Computed values

ZnSe (110) (10.0 Å thin film) was studied in DFT (LDA) (remark: doubtful: it includes the strain energy of another functional's geometry), where its γ$_{surf}$ equals 0.52 J/m². Experimentally, the (110) surface of ZnSe (F-43m) has a surface energy of 0.6 J/m² ((110) face, fracture energy, fracture experiments).
Within DFT-PBEsol, PdPtGeSi (100) (space group Pmn2$_{1}$) (3.6 Å thin film) is found to have a γ$_{surf}$ of 1.22 J/m².
The (11-20) surface of WC-type MoN (space group P-6m2) (8.6 Å film) was studied in PET-OMat-S (machine-learned potential), where its γ$_{surf}$ equals 1.72 J/m².
The (11-20) surface of PbFCl (space group P63/mmc) (8.5 Å film) was studied in DFT-PBE, where its γ$_{surf}$ equals 0.16 J/m².